Calculated properties

VCo$_3$Ga$_2$(110) surface (P4/mmm, no. 123), 7.6 Å thin film by r²SCAN (remark: doubtful: the cells may be in different spin or electronic states, so their differences needn't come from the stated change) => surface energy 2.11 J/m2
SnGe$_3$ (R-3m, no. 166), tin-site silicon ($\mathrm{Si_{Sn}}$), 1-in-8 replacement by LDA => density of states within about 0.4 eV of the Fermi level 0.063 states/eV per atom
Au$_5$In$_8$Sb$_2$ (Cm, no. 8) by rev-vdW-DF2 => density of states within about 0.4 eV of the Fermi level 0.350 states/eV per atom
Mg$_4$AlSn(101) surface (P4/mmm, no. 123), 7.7 Å thin film by r²SCAN => mean distance to the nearest neighbour 2.842 Å, distance between the film's outermost nuclei 4.978 Å, shortest distance between two atoms 2.771 Å
Zr8C4N3O (R-3m), neutral Zr vacancy (next to 3 C and 3 N), 32-atom cell, from the pure elements by AM05 (remark: doubtful: it includes the strain energy of another functional's geometry) => defect formation energy 6.42 eV
Y$_2$RhSi$_2$ (C2/m, no. 12), neutral silicon vacancy defect ($\mathrm{v_{Si}}$) (next to 3 Rh, 1 Si and 5 Y), vs. pure elements, 30 atoms/cell by HSE06 (remark: doubtful: it includes the strain energy of another functional's geometry) => defect formation energy 2.45 eV
ZrSnS4 (Imma), (110) surface, 7.7 Å film by rSCAN => electron affinity 5.34 eV
WMoS$_2$Se$_2$ (Pmc2$_1$, no. 26), nanosheet, 1L nanosheet by r2SCAN+D3(BJ) => ionization energy 5.67 eV
Rh$_2$B(010) surface (Pnma, no. 62), 5.7 Å thin film by vdW-DF-cx (remark: doubtful: it includes the strain energy of another functional's geometry) => surface energy 2.50 J/m2
cubic zirconium trialuminide(111) surface, 7.1 Å thin film by HSE06 => density of states within about 0.2 eV of the Fermi level 0.354 states/eV per atom
GaAlBi$_2$(11-20) surface (R3m, no. 160), 9.0 Å thin film by r²SCAN => mean distance to the nearest neighbour 2.741 Å, distance between the film's outermost nuclei 7.400 Å, shortest distance between two atoms 2.725 Å
TiNb$_3$C$_2$As$_2$(11-20) surface (P3m1, no. 156), 8.2 Å thin film by optB88-vdW => work function 4.33 eV
W$_2$Mo, film with its surfaces parallel to the (101) planes, slab thickness ca. 12 Å, Miller indices {310} in the underlying cubic lattice, Cr substitution at the outermost W positions by r²SCAN (remark: doubtful) => density of states within about 0.2 eV of the Fermi level 0.705 states/eV per atom, spin polarisation near the Fermi level 12.93 %, largest spin moment on one atom 2.711 μB
SrCoGa$_5$ (P4/mmm, no. 123), gallium-site germanium ($\mathrm{Ge_{Ga}}$) (12-fold site), 1-in-20 replacement by r2SCAN+SOC => density of states within about 0.4 eV of the Fermi level 0.368 states/eV per atom
Cd5Hg2Se7 (P1), neutral Hg-on-Se antisite (site 5 of 7), 28-atom cell, from the pure elements by PBEsol => defect formation energy 2.79 eV
Ti$_3$Mn$_3$SiAs$_2$ (P-62m, no. 189) by r²SCAN (remark: doubtful) => lattice constant a 6.479 Å, lattice constant c 3.636 Å